DFT results

gaseous SO2H2, name: dihydridodioxosulfur by B2GP-PLYP-D3(BJ)//ωB97X-D3(BJ) (remark: not checked against measurements; the ion is at best metastable) → adiabatic ionization potential 11.78 eV, vertical electron detachment energy of the anion 1.57 eV
N DB with three Ga back bonds near the SiO2/(1-100) GaN interface, 0.8 Å into the GaN from interface 1, total charge 0, reaction: N• + H2 → N-H + H by LC-ωPBE (remark: one path at one site in one model; not checked against measurements) → E_TS − E_IS 0.16 eV
clean monoclinic HfO2(-111), ordered monolayer of the carboxylic acid C3H6O2 (R-COOH → RCOO* + H*, R = ethyl, H* on a surface anion), coverage 4.58 molecules nm⁻², 2 per surface cell by BEEF-vdW on rev-vdW-DF2 geometries (remark: not checked against measurements) → per-molecule reaction energy ΔE_r (from the uncoated surface and gaseous reactant, ΔE_r < 0 favorable) -1.73 eV
amorphous In2O3 by r2SCAN meta-GGA (remark: a learned potential made the glass) → electronic dielectric constant ε_∞ 4.51, density 6.77 g/cm³
CHC/RhAl(110), Al/Rh-terminated surface, slab cell with a surface area of 1.01 nm² by rev-vdW-DF2 → eΦ at an adsorbate coverage of 4.9 per nm² 4.28 eV, adsorbate Bader charge, averaged over the adlayer, at 4.9 adsorbates/nm² -1.10 e, eΦ at an adsorbate coverage of 5.9 per nm² 4.16 eV, adsorbate Bader charge, averaged over the adlayer, at 5.9 adsorbates/nm² -1.12 e, eΦ at an adsorbate coverage of 7.9 per nm² 3.78 eV, adsorbate Bader charge, averaged over the adlayer, at 7.9 adsorbates/nm² -0.77 e
gaseous Si(NMe2)(OMe)2, name: (dimethylamido)dimethoxosilicon by binary-encounter-Bethe (BEB) theory on Hartree-Fock orbitals with an ωB97M-V threshold (remark: not checked against measurements) → total electron ionization (EI) cross-section maximum 18.7 Å², E(σ_max) for electron-impact ionization 80 eV
fourth intermediate in the aqueous cleavage of the Si-N bond of Si(NH2)F2-NHSiH3 (a cluster model of silicon nitride) by acid hydrolysis with H3O⁺, 3 further explicit waters, etchant at 1 mol/L, associative path; at this point: adduct by ωB97M-V/SMD//B3LYP-D4 → WBI(Si–N_leaving) 0.46, intrinsic atomic orbital partial charge on the central silicon atom 1.90 e, q_IAO(leaving N) -0.93 e
(110) surface of molybdenum with a 2×1 superstructure of oxygen in threefold hollows at half-monolayer coverage, C atom (bonded to H and 2 C; one of 2 alike) of intact adsorbed thiophene, surface concentration Γ = 0.89 nm⁻² by PBEsol ΔSCF on r²SCAN+rVV10 geometries (remark: its lab check passed, but had no case like this) → carbon 1s electron binding energy below the Fermi level after calibration against a single experimental peak 284.47 eV
H-terminated Si(111) (apart from the reaction site), band of the antisymmetric Si-H stretch of SiH3 bonded to Si (2 modes per cell) at the reacting site after the step SiH4(g) → SiH3* + H* (at two neighbouring top atoms (bare Si and bare Si)), 1.2 nm² per periodic cell by r²SCAN+rVV10 (remark: the product may have lower forms) → intensity-weighted ⟨ν̃_harm⟩ 2212 cm-1, anharmonic vibrational frequency in the Morse approximation 2135 cm-1, harmonic frequency of the deuterated isotopologue (D replacing H) 1598 cm-1
amorphous InGaZnO4 of low density (5.53 g/cm³), O atom (bonded to 3 In; 3.87 Å from the defect) at an O vacancy (charge 0; the missing O was bonded to 2 Ga and 3 Zn; nearest metals Zn at 1.7 Å, Ga at 1.7 Å, Ga at 2.3 Å, Zn at 2.4 Å and Zn at 2.5 Å) by r2SCAN meta-GGA (remark: not checked against measurements; a learned potential made the glass; with the core hole its sign may differ) → initial-state ΔBE(O 1s) vs. the O mean in the defect-free film -0.02 eV, initial-state chemical shift of the O 1s XPS binding energy from the same atom's defect-free value -0.04 eV
amorphous indium gallium zinc oxide with an atomic ratio of In:Ga:Zn = 4:1:1, O atom (bonded to 1 In, 1 Ga and 1 Zn; to 2 In, 1 Ga and 1 Zn without the defect; 3.15 Å from the defect) at an O vacancy (charge 0; the missing O was bonded to 2 In, 1 Ga and 1 Zn; nearest metals Ga at 1.3 Å, In at 2.0 Å, In at 2.4 Å, Zn at 2.5 Å and In at 3.5 Å) by HSE06 on r²SCAN geometries (remark: such values missed their lab check; a learned potential made the glass) → ¹⁷O quadrupole coupling C_Q (eQV_zz/h) 4.08 MHz
InP (F-43m, No. 216), under (001)[100] shear, all other stress components relaxed by r2SCAN meta-GGA → length of the most stretched In–P bond at 17.5% shear strain 2.626 Å, length of the most stretched In–P bond at 21% shear strain 2.645 Å, length of the most stretched In–P bond at 24.5% shear strain 2.663 Å, length of the most stretched In–P bond at 28% shear strain 2.677 Å, length of the most stretched In–P bond at 29.8% shear strain 2.684 Å
amorphous indium gallium zinc oxide with an atomic ratio of In:Ga:Zn = 5:1:3, Zn atom (bonded to 5 O at 1.99 to 2.14 Å), sample 3, generated by quenching, no defect introduced by r2SCAN meta-GGA (remark: such values missed their lab check; a learned potential made the glass) → C_Q(⁶⁷Zn) 16.8 MHz, electric-field-gradient (EFG) asymmetry η 0.36
monoclinic (P21/c) HfO2 with Mn on 3.12% of the cation sites and compensating vacancies on 1.56% of the O sites, stress-free, one quasi-random Hf31MnO63 cell by DFT-LDA (remark: not checked against measurements) → relative energy (polar Pca2_1 phase = 0) -48.6 meV per formula unit
TiN(100) (clean surface), reaction [C4H9S]* + MoO2Br2 → Br* + [C4H9S]MoO2Br* at a full inhibitor layer of butanethiol (bound by BuSH → C4H9S* + ½ H2; 5.6 per nm²), less one molecule per cell,, surface cell area 1.78 nm², p = 10 Pa by transition-state theory on optB88-vdW//r²SCAN+rVV10 (remark: not checked against measurements; a higher saddle may lie on the way; from a constrained structure, not a true saddle; in the adsorbed product the ligand only bridges to the surface; other bonds change too; the reference layer relaxed to a lower form; the top may be a constrained point on the way into the layer; with estimated vibrations) → decadic logarithm of the reverse reaction rate constant, k in s⁻¹, at 400 °C -0.7
gas-phase ion-pair formation e⁻ + Mo(NtBu)H → MoH⁻ + NtBu⁺ (rearranged) + e⁻ by ωB97M-V//ωB97X-D3(BJ) (remark: not checked against measurements; unsure, as CCSD(T) disagrees; a ground state's spin is unsure) → 0 K thermochemical threshold energy 9.45 eV
pristine AlN (10-10) facet, C atom (bonded to H and 2 C, and to Al of the surface; one of 2 alike) of intact adsorbed RuCp2, surface concentration Γ = 1.08 nm⁻² by PBEsol ΔSCF on r²SCAN+rVV10 geometries (remark: not checked against measurements; partly dissociated, with a bond stretched by over 18%) → core-level C 1s binding-energy shift (relative to C bonded to H, 2 C and Ru in gaseous RuCp2) -0.69 eV
adsorbate-free wurtzite ZnO(10-10), reaction Zn* + BCl3(g) → [1 B in Zn's place, with 1 Cl adsorbed]* + ZnCl2(g) at a top Zn atom (originally bonded to 3 O), 1.34 nm² slab cell by ωB97M-V//r²SCAN+rVV10 (remark: not checked against measurements) → calculated reaction energy of the conversion reaction -3.24 eV
bare (101) surface of anatase TiO2, ordered monolayer of the amine C18H39N (R-NH2 → RNH2*, R = octadecyl), coverage 2.58 molecules nm⁻², 1 per surface cell by rev-vdW-DF2 → count of tail torsion angles in the gauche state 0 per cell, mean number of surface anchoring bonds 1 per molecule, adsorbate–substrate bond distance r(N–Ti) 2.29 Å
α-Al2O3 (R-3c, No. 167), H(i)-Zr(Al) complex, charge -2, C3 symmetry, local vibrational mode: the 2nd highest of 2, a bend or wag of H across its bonds to Al and Zr, 2-fold degenerate by RPBE at r²SCAN's lattice → harmonic vibrational frequency 1085 cm-1
α-cristobalite SiO2(101) with 4.9 single silanols per nm², Cl atom (in CH3AlCl; bonded to Al; accepting an H bond from O) of the adsorbed product of the step O-H* + AlMe2Cl → O-AlMeCl* + CH4, coverage 0.61 per nm² by HSE06 ΔSCF on r²SCAN+rVV10 geometries (remark: its lab check passed, but had no case like this; the product may have lower forms) → Cl 2p3/2 XPS binding energy referred to the vacuum level of the surface before adsorption and calibrated to a single measured peak 204.85 eV
TiSi (Pnma, No. 62), Co(Si) center by RPBE (remark: it's magnetic in only some functionals) → on-site magnetic moment of the Co point defect, component along the net moment of the supercell 0.00 μ_B
gas-phase reaction Al(CH3CH(CH3)O)Cl2 → Al(CH3CH(CH3)O)Cl + Cl by r²SCAN-D4//PBE0-D3(BJ) (remark: not checked against measurements) → ΔH_298K of reaction 481.1 kJ/mol
rupture of the Ga–P bond of Ga(OH)2(H2O)-PH2 (a molecular model of GaP) on attack by acetic acid in water, 3 additional explicit H₂O, etchant at 1 mol L⁻¹, path starting with binding of the new group at the metal center by ωB97M-V/SMD//B3LYP-D4 (remark: this method missed its lab check; in ωB97M-V/SMD it lies below a neighboring minimum, so is no barrier from that side; includes the metal's uptake of water; the metal may hold too few waters) → ΔG(TS3, Ga–P cleavage) vs. separated reactants at 25 °C -5.7 kJ/mol
gaseous SMe, name: methanethiyl radical by PBE0-D3(BJ)//ωB97X-D3(BJ) → adiabatic ionization potential 9.12 eV
amorphous indium gallium zinc oxide with an atomic ratio of In:Ga:Zn = 1:3:2, O atom (bonded to 2 Ga and 1 Zn at 1.82 to 2.00 Å) (the higher in coupling of 2 such), sample 1, generated by quenching, no defect introduced by HSE06 on r²SCAN geometries (remark: such values missed their lab check; a learned potential made the glass) → ¹⁷O quadrupole coupling C_Q (eQV_zz/h) 5.86 MHz
electron-induced heterolysis ZrF3(OH) → ZrF3⁺ + OH⁻ in the gas phase by ωB97M-V//ωB97X-D3(BJ) (remark: not checked against measurements) → 0 K thermochemical threshold energy 11.71 eV
solid W(C12H10N3)2(NtBu)2 (C12H10N3 has SMILES c1ccc(N=N[N-]c2ccccc2)cc1), crystal of discrete molecules packed in P-1, 2 f.u. in the primitive cell by r²SCAN-D4//rev-vdW-DF2 (remark: the same calculation in rev-vdW-DF2 missed its lab check on differences between like compounds) → static sublimation energy without vibrational contributions 167.3 kJ/mol, approximate solid-to-gas enthalpy change at 298 K (static energy change − 2RT) 162.4 kJ/mol, ΔE_disp (D4 part of the static sublimation energy) 121.3 kJ/mol
silicon–oxygen bond rupture by HF together with a second HF in water for the Si(CH3)(OH)2–OSiH3 cluster representing a low-k organosilicate, extra explicit H2O: 3, etchant: 1 mol/L, preassociated, mechanism: associative by ωB97M-V/C-PCM//B3LYP-D4 (remark: this method missed its lab check) → free energy of the pre-reaction complex with respect to the isolated reactants at 25 °C 33.0 kJ/mol, G_rel of the 1st TS (forming Si–F bond, 25 °C, zero at separated reactants) 77.9 kJ/mol, free energy of intermediate 1 (adduct) at 25 °C with respect to the separated reactants 59.0 kJ/mol, Gibbs energy ΔG at 25 °C of transition state 2 (3 hydrogen transfers) referenced to infinitely separated reactants 68.0 kJ/mol, G(INT2, adduct) − G(separated reactants) at 25 °C 47.0 kJ/mol, G(product complex) − G(separated reactants) at 25 °C 14.2 kJ/mol
gas-phase ion-pair formation e⁻ + Nb(O)Me → NbMe⁺ + O⁻ + e⁻ by ωB97M-V//ωB97X-D3(BJ) (remark: not checked against measurements; unsure, as CCSD(T) disagrees) → 0 K thermochemical threshold energy 12.61 eV
amorphous Si3N4 bearing 4.3 NH2 groups and 4.3 NH groups per square nanometer, surface Si atom (bonded to 3 N, and to O of the adsorbate; 1.4 Å below the adsorbate-free surface's top heavy atom) beside intact adsorbed RuO4, surface concentration Γ = 0.86 nm⁻² by HSE06 ΔSCF on r²SCAN+rVV10 geometries (remark: its lab check passed, but had no case like this; one small patch, and a learned potential made the glass; the surface is metastable, as it has a lower form; a bond of the surface opens) → Si 2p3/2 XPS binding energy referred to the vacuum level of the surface before adsorption and calibrated to a single measured peak 105.71 eV, Si 2p3/2 binding energy shift relative to the substrate peak 0.45 eV
NH-decorated oxygen vacancy close to the a-SiO2/a-InGaZnO4 interface in model 2, depth in a-InGaZnO4 = 0.5 Å, relative to interface 1 by HSE06 hybrid DFT (remark: one site in one model; the glass itself may hold the carrier; the passivant doesn't stay bonded at the defect; includes a wider rearrangement of the stack; this method missed its lab check) → trap energy E_T − E_V for the +3/+1 transition, with respect to the a-InGaZnO4 valence band 0.66 eV